According to r²SCAN+U, LiNbO3-type MgO₃Ti has a calculated band gap of 3.97 eV. In the lab, MgO3Ti (R-3) shows a band gap of 3.7 eV (298 K). At the HSE06 level, Ba₈Ge₇O₂₄S (P1) shows a calculated band gap of 4.71 eV.